Calculated properties

According to PBEsol at r2SCAN's lattice, a defect pair of a B-for-Si substitution and a missing C atom (B_Si–V_C) in 4H-SiC (4H polytype, charge +1, C3v symmetry) has a mean distance from B to 3 C neighbours (for the defect's B) of 1.631 Å.